Computed values

- Ag3SbSe3 in R3c, on the lattice of Ag3SbS3: HISS+SOC calculated minimum direct band gap 1.719 eV
- RbMgP₃O₆ in R3, #146: r2SCAN electron band mass 1.27 m_e
- In₂AlGaS₂Te₂ in Pm, #6: PBEsol Ga–neighbour distance averaged over the 4 closest atoms 2.450 Å, Al–neighbour distance averaged over the 4 closest atoms 2.671 Å
- ordered MgS₀.₈Te₀.₂ in I4̄m2, #119, +1% (001) biaxial strain: r²SCAN+D3(BJ)-ATM calculated minimum direct band gap 2.653 eV
- GeSi₅C₅Sn in P3m1, #156, +1.6% (0001) biaxial strain: PBEsol volume 12.8 Å3/atom
- CsAgHgSe2 in I-4m2: PBEsol min. optical phonon freq. at Γ (imag. as negative) 22.15 cm^-1
- Li2Ag2SeS in Pm: r²SCAN+D3(BJ) (remark: doubtful) static dielectric constant 11.2
- Ca6SiGeO2 in Fm-3m: LDA volume 19.5 Å3/atom
- LiLu₂NbO₆ in R3, #146: r²SCAN+D3(BJ)-ATM calculated minimum direct band gap 4.235 eV
- AuRhO2 in P63/mmc: PBEsol direction-averaged hole mass m_h (harmonic mean) 3.615 m_e, polycrystalline shear modulus in the Voigt-Reuss-Hill approximation 49.44 GPa, Young's modulus E in the Hill approximation 136.6 GPa, elastic constant C11 249.4 GPa, elastic constant C12 127.4 GPa
- PdTeBr₂ in P2₁/m, #11: GAM (remark: doubtful: it includes the strain energy of another functional's geometry) formation energy from the elements -0.32 eV/atom
- BaIr in P6₃/mmc, #194: r2SCAN (remark: doubtful) room-temperature resistivity 8.7 μΩ cm
- HgBe₂S₂Se in R3m, #160: r2SCAN direction-averaged hole mass m_h (harmonic mean) 0.383 m_e
- SrK2SiS3Se in P1: PBEsol volume 25.8 Å3/atom
- niobium dioxyfluoride in Cc, #9: rVV10 highest Gamma-point phonon wavenumber of the calculated cell 950.2 cm^-1
- ZrV₂ in I4/mmm, #139: PBEsol+DMFT calculated band-gap energy 0.00 eV [experiment: ZrV2 (Fd-3m): band gap 0 eV (a metal, no gap)]